DFT results

Crystal & Space group & Case & Method & Result \\
\hline
HfZrVS₆ & P3m1 & - & PBE+D3(BJ) & density 4.757 g/cm³; mean distance to the nearest neighbour 2.487 Å; lattice constant a 3.505 Å; lattice constant c 16.83 Å; mean distance from the S site to its 3 nearest neighbours 2.488 Å \\
RuV₂NbO₈ & Cm & +2.25% axial strain in the [001] direction & PBEsol & density of states within about 0.4 eV of the Fermi level 0.354 states/eV per atom; spin polarisation near the Fermi level 39.52 %; largest spin moment on one atom 0.735 μB; energy relative to the unstrained cell 2.953 meV/atom; uniaxial stress, positive in tension 3.713 GPa \\